Simulation summary

CaZnOS (space group P63mc), shells: O 2p S 3p
functional: PBEsol-1/2 on O 2p and S 3p
E$_g$,dir − E$_g$ (PBEsol-1/2, O 2p and S 3p corrected): 0.00 eV